DFT results

HSE06 predicts that the (110) surface of TiTaMo2 (P4mm) (11.1 Å film) has an electron work function of 4.62 eV.
GGA-PBEsol gives a film with its surfaces parallel to the (100) planes of Ni₂InSn₂ (thickness ≈ 9 Å, indexed as {100} in the underlying tetragonal cell) an electron work function of 4.44 eV.
HSE06 gives a (10-11) film of MgZr2 (about 14 Å thick) an electron work function of 3.80 eV.
r²SCAN predicts that a film with its surfaces parallel to the (100) planes of Ag₄In₅ (about 10 Å thick, with tin in place of the outermost indium) has an electron work function of 4.16 eV.
HSE06 predicts that the (101) surface of V5Mo4Rh (P4/mmm) (8.9 Å film) has an electron work function of 3.54 eV.
HSE06 predicts that the (1 1 0) surface of Ru₂IrSi₃ (P4/mmm) (slab thickness = 6.3 Å) has an electron work function of 4.98 eV.
GGA-PBEsol predicts that the (110) surface of CaPtP (Pmc21) (11.5 Å film) has an electron work function of 3.59 eV.
HSE06 predicts that the (0 0 1) surface of Ni₂Cu (I4₁/amd) (slab thickness = 10.5 Å) (remark: doubtful) has an electron work function of 4.12 eV.
r²SCAN predicts that the (11-20) surface of PdAu2 (R-3m) (8.5 Å film) has an electron work function of 4.97 eV.
HSEsol predicts that a film with its surfaces parallel to the (110) planes of MgSc₃In₂ (around 8 Å in thickness) has an electron work function of 4.10 eV.
HSE06 gives the (1 0 1) surface of Pd₅Cu₄ (I4/mmm) (slab thickness = 13.4 Å) an electron work function of 4.88 eV.
GGA-PBEsol predicts that a (001) film of Ti2Co7 (about 12 Å thick, with Cu for the outermost Co) has an electron work function of 4.98 eV.